Simulation summary

* HfTiFe2 (space group P4/mmm): r²SCAN net spin moment 0.00 μ_B/atom